When In2Al5GaTe4S4 (Cm) is calculated with r2SCAN+D3(BJ), the energy of mixing from InGa3Te2S2 and InAl3Te2S2 in the P3m1 structure is 2.552 meV/atom.